Calculated properties

Crystal & Symmetry & System & Functional & Remark & Result \\
\hline
indium phosphide & - & (Be$_{\mathrm{In}}$–Mg$_{\mathrm{In}}$) defect complex, charge 0, Cs symmetry, local vibrational mode: the highest of 11 found about its light atoms & r²SCAN & the defect has a further local mode, which wasn't calculated; further local modes may be missing & harmonic vibrational frequency 557 1/cm; vibrational wavenumber in the harmonic approximation using a cell with 64 sites and a single k point 568 1/cm \\
α-cristobalite SiO2(101) with 4.9 single silanols per nm² & - & band of the bend of OH bonded to Si (mixed with the Si-O stretch of OH bonded to Si; motion of the slab's own bonds; one mode per cell) at the reacting site before the step O-H* + Ru(EtCp)(dmpd) → O-Ru(dmpd)* + EtCpH (dmpd = 2,4-dimethylpentadienyl), 1.6 nm² cell & PBEsol & such values missed their lab check in r2SCAN+rVV10 & harmonic frequency 991 1/cm \\
bixbyite In2O3 & Ia-3 & Mo on In's site next to N on O's site, charge +1, C1 symmetry, local vibrational mode: the highest of 2, mainly a stretch of Mo-N & HSE06 at r2SCAN's lattice & its lab check passed, but had no case like this & harmonic vibrational frequency 912 1/cm \\
adsorbate-free Ru(0001) & - & band of the in-plane vibration of H bonded to three Ru (the lower in wavenumber of 2 such; 2 modes per cell) at the reacting site after the step SiH2* → SiH* + H* (earlier: SiH4 dissociates at its bond to H, then the fragment gives H to the face), supercell cross-section 1.0 nm² & PBEsol & such values missed their lab check in r2SCAN+rVV10; one H had left the Si atom beforehand, which the equation doesn't show; the product may have lower forms & harmonic band position averaged over modes with intensities as weights 767 1/cm \\
theta-alumina & - & (Hf$_{\mathrm{Al}}$–H$_{\mathrm{i}}$) defect complex, charge -2, Cs symmetry, local vibrational mode: the highest of 3 & HSE06 at r2SCAN's lattice & - & vibrational wavenumber in the harmonic approximation using a cell with 100 sites and a single k point 1697 1/cm \\
ZrSiO4 & I41/amd & P on Si's site next to Y on Zr's site, charge 0, C2v symmetry, local vibrational mode: the only one & r²SCAN & its lab check passed, but had no case like this; may lie within the host's longitudinal optical band & harmonic vibrational frequency 1129 1/cm \\
amorphous InGaZnO$_{4}$ with a surface OH density of 6.9 nm⁻² & - & band of the O-H stretch of OH bonded to two Zn (one mode per cell) at the reacting site before the step O-H* + HfCl4 → O-HfCl3* + HCl, supercell cross-section 1.2 nm² & PBEsol & such values missed their lab check in r2SCAN+rVV10; one small patch, and a learned potential made the glass & harmonic frequency 3642 1/cm \\
HfZrO4 & Pc & interstitial O, polar orthorhombic phase, Hf and Zr in alternate (001) planes, charge -2, C1 symmetry, local vibrational mode: the only one & PBEsol at r2SCAN's lattice & its lab check passed, but had no case like this; may lie within the host's longitudinal optical band & harmonic vibrational frequency 781 1/cm \\
2H-tungsten disulfide & - & (Mo$_{\mathrm{W}}$–H$_{\mathrm{i}}$) defect complex, 2H polytype, at the measured lattice, charge +1, Cs symmetry, local vibrational mode: the 2nd highest of 5 & HSE06 & - & harmonic vibrational frequency 1598 1/cm \\
bare Rh(111) & - & band of the Rh-C stretch of CH2 bonded to C and Rh (one mode per cell) at the reacting site after the step ZnEt2 → ZnEt* + Et*, 1.0 nm² cell & PBEsol & such values missed their lab check in r2SCAN+rVV10; the product may have lower forms & harmonic frequency 474 1/cm \\
bare Mo(110) & - & band of the symmetric Mo-N stretch of NH bonded to three Mo (one mode per cell) at the reacting site after the step NH2* → NH* + H* (earlier: NH2 is adsorbed alone), 1.1 nm² cell & rev-vdW-DF2 & such values missed their lab check in r2SCAN+rVV10; the product may have lower forms & harmonic frequency 555 1/cm \\
adsorbate-free Ir(111) & - & band of the skeletal bend at N bonded to two C and two Ir (mixed with the rock of CH3 bonded to N; the highest in wavenumber of 3 such; one mode per cell) at the reacting site after the step Ti(NMe2)4 → Ti(NMe2)3* + NMe2*, supercell cross-section 1.0 nm² & PBEsol & such values missed their lab check in r2SCAN+rVV10; the product may have lower forms & harmonic frequency 515 1/cm \\
bare GaN(10$\bar{1}$0) & - & band of the antisymmetric deformation of CH3 bonded to N (the higher in wavenumber of 2 such; 2 modes per cell) at the reacting site after the step SiMe3(NMe2) → SiMe3* + NMe2*, supercell cross-section 1.0 nm² & r2SCAN+rVV10 & the product may have lower forms & harmonic band position averaged over modes with intensities as weights 1495 1/cm; harmonic frequency with H replaced by D 1078 1/cm \\
aminated monoclinic-phase HfO$_{2}$(001) surface with 3.8 nm⁻² bridging NH$_{2}$ plus 3.8 nm⁻² bridging OH & - & band of the rock of CH3 bonded to Si (mixed with the antisymmetric Si-C stretch of CH3 bonded to Si; the 2nd highest in wavenumber of 3 such; 2 modes per cell) at the reacting site after the step N-H* + SiMe3(NMe2) → N-SiMe3* + HNMe2, supercell cross-section 1.1 nm² & r2SCAN+rVV10 & such values missed their lab check in r2SCAN+rVV10; the product may have lower forms & harmonic band position averaged over modes with intensities as weights 752 1/cm; harmonic frequency with H replaced by D 618 1/cm \\
clean 2×1-reconstructed Si$_{0.25}$Ge$_{0.75}$(001) surface & - & band of the wag of AsH2 bonded to Si (one mode per cell) at the reacting site after the step AsH3(g) → AsH2* + H* (at the two atoms of one dimer (bare Si and bare Si)), supercell cross-section 2.5 nm² & rev-vdW-DF2 & the product may have lower forms & harmonic frequency 571 1/cm \\
zinc-blende GaP & F-43m & N on P's site next to a vacancy of P, charge -1, C1 symmetry, local vibrational mode: the highest of 3 & RPBE at r2SCAN's lattice & - & vibrational wavenumber in the harmonic approximation using a cell with 64 sites and a single k point 491 1/cm \\
aluminum nitride & - & (Ca$_{\mathrm{Al}}$–H$_{\mathrm{i}}$) defect complex, charge 0, Cs symmetry, local vibrational mode: the highest of 3, mainly a stretch of N-H & PBEsol at r2SCAN's lattice & - & harmonic vibrational frequency 3189 1/cm \\
β-Si3N4(0001) with 6.0 Cl and 6.0 NH per nm² & - & band of the antisymmetric Si-N stretch of NH bonded to two Si (mixed with the bend of NH bonded to two Si; 9 modes per cell), supercell cross-section 1.5 nm² & rev-vdW-DF2 & such values missed their lab check in r2SCAN+rVV10 & harmonic band position averaged over modes with intensities as weights 942 1/cm \\
2H-tungsten diselenide & - & (O$_{\mathrm{Se}}$–v$_{\mathrm{W}}$) defect complex, 2H polytype, at the measured lattice, charge -1, Cs symmetry, local vibrational mode: the 4th highest of 4, mostly of atoms other than the defect's O, in a phonon gap & r²SCAN & its lab check passed, but had no case like this; the ground state's spin is unsure & harmonic vibrational frequency 155 1/cm \\
H/Si(100)-(2×1) at 1 ML coverage (one H on each dimerized Si) & - & band of the C-H stretch of CH bonded to two C (4 modes per cell) at the reacting site after the step Si-H* + CoCp2 → Si-C5H5* + CoH(C5H5), supercell cross-section 1.2 nm² & PBEsol & the product may have lower forms & harmonic band position averaged over modes with intensities as weights 3122 1/cm \\
gallium arsenide & - & (B$_{\mathrm{Ga}}$–O$_{\mathrm{As}}$) defect complex, charge -1, Cs symmetry, local vibrational mode: the highest of 4, mainly a stretch of O-B & PBEsol at r2SCAN's lattice & - & vibrational wavenumber in the harmonic approximation using a cell with 64 sites and a single k point 1258 1/cm \\
hydroxylated m-ZrO$_{2}$($\bar{1}$11) surface at a bridging OH coverage of 4.5 nm⁻² & - & band of the symmetric Mo-O stretch of O bonded to Mo and Zr (one mode per cell) at the reacting site after the step O-H* + MoO2Cl2 → O-MoO2Cl* + HCl, supercell cross-section 1.3 nm² & PBEsol & such values missed their lab check in r2SCAN+rVV10; the product may have lower forms & harmonic frequency 863 1/cm \\
hexagonal lanthanum oxide & - & (Si$_{\mathrm{La}}$–v$_{\mathrm{O}}$) defect complex, charge +2, at a 6-fold site of O, C1 but nearly Cs symmetry, local vibrational mode: the highest of 4 & RPBE at r2SCAN's lattice & its lab check passed, but had no case like this & harmonic vibrational frequency 826 1/cm \\
clean (2 × 1) Ge(001) surface & - & band of the twist of SiH2 bonded to C and Ge (mixed with the rock of CH3 bonded to Si; one mode per cell) at the reacting site after the step SiH3CH3(g) → SiH2CH3* + H* (at the two atoms of one dimer (bare Ge and bare Ge)), supercell cross-section 2.6 nm² & r2SCAN+rVV10 & the product may have lower forms & harmonic frequency 599 1/cm; harmonic frequency with H replaced by D 429 1/cm \\
4H-silicon carbide & - & pair made of carbon on the silicon site and substitutional vanadium on the silicon site, 4H polytype, charge +1, Cs symmetry, local vibrational mode: the highest of 6 found about its light atoms, mostly of atoms other than the defect's C, in a phonon gap & r²SCAN & its lab check passed, but had no case like this; the defect has a further local mode, which wasn't calculated & harmonic vibrational frequency 711 1/cm \\
aluminum arsenide & - & (C$_{\mathrm{As}}$–O$_{\mathrm{As}}$) defect complex, charge 0, Cs symmetry, local vibrational mode: the 3rd highest of 12 found about its light atoms, mainly a stretch of Al-C & r²SCAN & further local modes may be missing & harmonic vibrational frequency 575 1/cm; vibrational wavenumber in the harmonic approximation using a cell with 64 sites and a single k point 581 1/cm; harmonic vibrational wavenumber after ¹²C → ¹³C isotopic substitution of the defect's C 557 1/cm \\
alpha-quartz germanium dioxide & P3$_{1}$21, #152 & (P$_{\mathrm{Ge}}$–v$_{\mathrm{O}}$) defect complex, charge -1, C1 symmetry, local vibrational mode: the 3rd highest of 7, mostly of atoms other than the defect's P, in a phonon gap & r²SCAN & its lab check passed, but had no case like this & harmonic vibrational frequency 678 1/cm; ω$_{harm}$ (¹⁶O→¹⁸O, one O at 1.58 Å from defect P) 662 1/cm \\
Si0.5Ge0.5(100)-(2×1), with one H on each dimer atom & - & gain peak (mostly the antisymmetric deformation of CH3 bonded to N) in the infrared difference spectrum (after less before, reacting groups only, field normal to the surface, 20 cm-1 line width) of the step Si-H* + Hf(NEtMe)4 → Si-Hf(NEtMe)3* + HNEtMe, 1.2 nm² cell & r2SCAN+rVV10 & one random arrangement of the alloy; the product may have lower forms & harmonic frequency 1497 1/cm \\
C-type yttrium oxide & - & (H$_{\mathrm{i}}$–O$_{\mathrm{i}}$) defect complex, charge +1, C1 symmetry, local vibrational mode: the highest of 4, mainly a stretch of O-H & r²SCAN & the structure may be metastable in r2SCAN; rough, as the stretch pulls hard on its neighbours & harmonic vibrational frequency 3319 1/cm; harmonic frequency with the defect's H replaced by D 2417 1/cm; ω$_{harm}$ (¹⁶O→¹⁸O, one O at 0.99 Å from defect H) 3308 1/cm \\